formula  symmetry  system  theory  remark  result
Ga$_2$N$_4$ScY  No. 12  -  MACE-MPA-0 (machine-learned potential)  doubtful: the cell is unstable against strain in DFT  bulk modulus B$_0$ 128 GPa
NbMoAg2Al4  P-4m2  -  r²SCAN  -  electronic density of states near the Fermi level (within about 0.2 eV) 0.562 states/eV per atom
GaGe$_2$Sb  No. 122  under an applied pressure of 4.5 GPa  MACE-MPA-0 (machine-learned potential)  -  lowest zone-center optical phonon frequency (negative if imaginary) 34.72 cm^-1
HgZn2SeTe2  Imm2  -  Stillinger-Weber (force field)  -  mean atomic volume 28 Å3/atom
InLiO$_4$Zn$_2$  No. 121  -  PBEsol  -  directionally averaged hole effective mass (harmonic mean) 0.609 m₀; G$_{Hill}$ 31.16 GPa; Young's modulus (Voigt–Reuss–Hill average) 84.96 GPa; stiffness matrix element C11 116.1 GPa; stiffness matrix element C12 94.96 GPa
ordered AlAs$_{0.6}$Sb$_{0.4}$  No. 119  -  LDA  -  mean atomic volume 25 Å3/atom
Ca5SSe4  Immm  -  PBEsol  -  formation energy from the elements -2.1 eV atom⁻¹
C$_6$Si$_5$Ti  No. 156  -  ωB97X  -  theoretical band gap E$_g$ 6.2 eV
MgCd3S4  P3m1  +3% uniaxial strain along [0001], other dimensions held  PBEsol+D3(BJ)  -  energy difference ΔE with respect to the unstrained lattice 6.065 meV/atom; stress along the uniaxial loading direction (positive for tension) 2.705 GPa
AlTi$_5$  No. 187  under an applied pressure of 10 GPa  PBEsol  -  lowest zone-center optical phonon frequency (negative if imaginary) 73.71 cm^-1
BaNb$_2$O$_6$Sr  No. 225  under an applied pressure of 2.5 GPa  PBEsol+DMFT  -  maximum dynamically screened moment of a d shell in the paramagnetic state 0.169 μ_B; largest equal-time local magnetic moment of any d shell 1.488 μ_B; quasiparticle mass renormalisation 1.221
Cs$_2$InTe$_2$Tl  No. 6  1/1 superlattice  LDA  -  m$_e$* 0.68 m₀
S$_2$Sb$_2$Te  No. 8  -  rVV10  -  maximum phonon frequency at Γ (simulation cell) 234.2 cm^-1
CeScSi  No. 139  -3% biaxial strain parallel to (001)  HSE06  doubtful  energy difference ΔE with respect to the unstrained lattice 23.42 meV/atom; direction-averaged in-plane stress σ$_{ip}$ (positive for tension) -5.140 GPa
Ni$_3$P$_4$Sr$_2$  No. 115  -  PET-OMat-S (machine-learned potential)  -  formation energy from the elements -0.7 eV atom⁻¹
Al$_3$AsBP$_3$  No. 25  +0.75% biaxial strain parallel to (001)  PBEsol  -  lowest zone-center optical phonon frequency (negative if imaginary) 88.42 cm^-1
Al$_2$As$_5$B$_2$In  No. 160  -  PBEsol  -  mean atomic volume 20 Å3/atom
BeCuGaTe$_3$  No. 8  -  r²SCAN  -  lowest zone-center optical phonon frequency (negative if imaginary) 58.97 cm^-1
Al$_3$In$_3$P$_2$Sb$_4$  No. 156  -  PET-MAD-S 1.6 (machine-learned potential)  -  lowest zone-center optical phonon frequency (negative if imaginary) 25.86 cm^-1
ordered Sn$_{0.5}$Si$_{0.5}$O$_2$  No. 82  -  DD-RSH-CAM  -  theoretical band gap E$_g$ 8.2 eV
B$_2$CTa$_6$Zr$_3$  No. 12  -  r²SCAN  -  formation energy from the elements -0.3 eV atom⁻¹
GePb$_3$Ti$_4$Y$_4$  No. 107  -  PET-OMat-S (machine-learned potential)  -  lowest zone-center optical phonon frequency (negative if imaginary) 59.91 cm^-1
GeLuNi$_4$  No. 216  -  PET-OMat-S (machine-learned potential)  -  stiffness matrix element C11 172.5 GPa; stiffness matrix element C12 122.1 GPa; stiffness matrix element C44 -17.87 GPa
BaKO$_6$Ta$_2$  No. 225  -  PBEsol+SOC  -  theoretical band gap E$_g$ 0.0 eV
LiPdSiY  No. 216  -  PBEsol  -  bulk modulus B$_0$ 104 GPa
HgSe$_6$Zn$_5$  No. 156  -  r²SCAN  without LO-TO splitting  maximum zone-center phonon frequency (no LO-TO splitting) 241 cm^-1
hexagonal BaBr$_2$  -  under uniaxial strain of -3% in the [1$\bar{1}$00] direction  r²SCAN  without LO-TO splitting  maximum zone-center phonon frequency (no LO-TO splitting) 144 cm^-1
Al$_4$Ti$_3$W  No. 5  -  r²SCAN  -  ⟨d$_{NN}$⟩ (W site, 12-fold coordination) 2.830 Å
Be$_4$O$_3$Se  No. 215  -  r²SCAN  -  static dielectric constant 12
BaMgO$_8$S$_2$  No. 164  -  MACE-MPA-0 (machine-learned potential)  -  formation energy from the elements -2.3 eV atom⁻¹
Ba$_2$CdF$_6$  No. 164  fixed Ba$_2$MgF$_6$ cell  PBEsol  without LO-TO splitting  maximum zone-center phonon frequency (no LO-TO splitting) 505 cm^-1
CuGaMg$_6$  No. 139  -  SevenNet-0 (machine-learned potential)  -  mean atomic volume 20 Å3/atom